| compound | functional | remark | formation energy relative to H2O(g), CH4(g) and H2(g) [eV] |
|---|---|---|---|
| HCOO adsorbed on Ru(10-15) | r²SCAN+rVV10//rev-vdW-DF2 | the same calculation in rev-vdW-DF2 missed its lab check | 0.09 |